DFT results

rev-vdW-DF2 run on bare Cu(100) substrate, ordered monolayer of the phosphonic acid C8H19O3P (R-PO(OH)2 → RPO3* + H2, R = octyl), 4.51 molecules/nm², 2 per cell (remark: not checked against measurements) finished: SAM formation energy per molecule vs the unfunctionalized surface and gas-phase precursor (negative if exothermic) = -1.57 eV, monolayer formation energy per unit area from the uncoated surface and the gas (negative if favourable) = -7.1 eV/nm², work function Φ of the uncoated substrate = 4.81 eV
r²SCAN+rVV10 on rev-vdW-DF2 geometries run on pristine Cu2O(111), ordered monolayer of the amine C12H27N (R-NH2 → RNH2*, R = dodecyl), 3.23 molecules/nm², 1 per cell (remark: not checked against measurements; a non-stoichiometric surface may be more stable; includes a rearrangement of the surface) finished: SAM formation energy per molecule vs the unfunctionalized surface and gas-phase precursor (negative if exothermic) = -2.62 eV
BEEF-vdW on rev-vdW-DF2 geometries run on clean (101) facet of anatase-phase TiO2, ordered monolayer of the thiol C4H10S (R-SH → RS* + H*, R = butyl, H* on a surface anion), 3.45 molecules/nm², 2 per cell (remark: not checked against measurements; protons moved, so the layer isn't quite the equation's product) finished: SAM formation energy per molecule vs the unfunctionalized surface and gas-phase precursor (negative if exothermic) = -0.64 eV
optB88-vdW on rev-vdW-DF2 geometries run on pristine m-HfO2(001), ordered monolayer of the alcohol C12H26O (R-OH → RO* + H*, R = dodecyl, H* on a surface anion), 2.53 molecules/nm², 2 per cell (remark: not checked against measurements; includes a rearrangement of the surface) finished: SAM formation energy per molecule vs the unfunctionalized surface and gas-phase precursor (negative if exothermic) = -3.47 eV
rev-vdW-DF2 run on Al2O3(0001) (α phase, clean surface), ordered monolayer of the sulfonic acid C8H18O3S (R-SO3H → RSO3* + H*, R = octyl, H* on a surface anion), 3.41 molecules/nm², 2 per cell (remark: not checked against measurements) finished: SAM formation energy per molecule vs the unfunctionalized surface and gas-phase precursor (negative if exothermic) = -3.44 eV, monolayer formation energy per unit area from the uncoated surface and the gas (negative if favourable) = -11.7 eV/nm²
rev-vdW-DF2 run on bare Mo(110) substrate, ordered monolayer of the thiol C4H10S (R-SH → RS* + ½ H2, R = butyl), 4.77 molecules/nm², 1 per cell (remark: not checked against measurements) finished: SAM formation energy per molecule vs the unfunctionalized surface and gas-phase precursor (negative if exothermic) = -2.67 eV, monolayer formation energy per unit area from the uncoated surface and the gas (negative if favourable) = -12.7 eV/nm², work function Φ of the uncoated substrate = 4.85 eV
optB88-vdW on rev-vdW-DF2 geometries run on bare W(110) substrate, ordered monolayer of the phosphonic acid C6H7O3P (R-PO(OH)2 → RPO3H* + ½ H2, R = phenyl), 4.04 molecules/nm², 2 per cell (remark: not checked against measurements) finished: SAM formation energy per molecule vs the unfunctionalized surface and gas-phase precursor (negative if exothermic) = -3.25 eV
optB88-vdW on rev-vdW-DF2 geometries run on bare Ru(0001), ordered monolayer of the carboxylic acid C12H24O2 (R-COOH → RCOO* + ½ H2, R = undecyl), 3.97 molecules per nm², 1 per cell (remark: not checked against measurements) finished: SAM formation energy per molecule vs the unfunctionalized surface and gas-phase precursor (negative if exothermic) = -2.58 eV
r²SCAN+rVV10 on rev-vdW-DF2 geometries run on pristine m-WO3(001), ordered monolayer of the amine C6H7N (R-NH2 → RNH2*, R = phenyl), 1.84 molecules/nm², 1 per cell (remark: not checked against measurements) finished: SAM formation energy per molecule vs the unfunctionalized surface and gas-phase precursor (negative if exothermic) = -1.62 eV
r²SCAN+rVV10 on rev-vdW-DF2 geometries run on α-cristobalite SiO2(101) slab with a single-silanol surface coverage of 4.9 per nm², ordered monolayer of the aminosilane C8H21NSi (O-H* + R-SiMe2(NMe2) → O-SiMe2R* + HNMe2, R = butyl), 2.45 molecules/nm², 2 per cell (remark: not checked against measurements) finished: SAM formation energy per molecule vs the unfunctionalized surface and gas-phase precursor (negative if exothermic) = -1.11 eV